First-principles data

rhombohedral MoW in R-3m was studied in r²SCAN, where its mean density of states in a window of roughly ±0.2 eV centred on EF equals 0.726 states/eV per atom.
monoclinic TiNb2HfC4 in C2/m (+2.4% biaxial strain in the (001) plane, other dimensions held) was studied in GGA-PBEsol, where its mean density of states in a window of roughly ±0.2 eV centred on EF equals 0.336 states/eV per atom, its strain energy equals 26.01 meV/atom and its mean in-plane normal stress in the tension-positive convention equals 15.31 GPa.
Within LAK, hexagonal GaTi2 in P63/mmc is found to have a mean density of states in a window of roughly ±0.2 eV centred on EF of 1.017 states/eV per atom.
Within LDA, hexagonal VBaSe3 in P63/mmc (no spin) is found to have a mean density of states in a window of roughly ±0.2 eV centred on EF of 0.920 states/eV per atom and an energy relative to the solution obtained from ferromagnetic initial spins of 26.75 meV per V atom.
Within GGA-PBE, orthorhombic NiCoGeSi in Pmmm is found to have a mean density of states in a window of roughly ±0.2 eV centred on EF of 0.588 states/eV per atom and a Fermi velocity averaged over the Fermi surface of 4.588 10⁵ m/s.
Within WC, a 2D form of ReMoS4 (+1% biaxial strain in its plane) is found to have a mean density of states in a window of roughly ±0.2 eV centred on EF of 0.550 states/eV per atom.
tetragonal SnGe in I-4m2 was studied in r²SCAN, where its mean density of states in a window of roughly ±0.2 eV centred on EF equals 0.405 states/eV per atom.
Within GGA-PBE, orthorhombic Cu5CoPdMn in Pmm2 is found to have a mean density of states in a window of roughly ±0.2 eV centred on EF of 0.617 states/eV per atom, a spin polarisation in the vicinity of the Fermi level of -32.96 % and a largest on-site spin moment of 3.196 μB.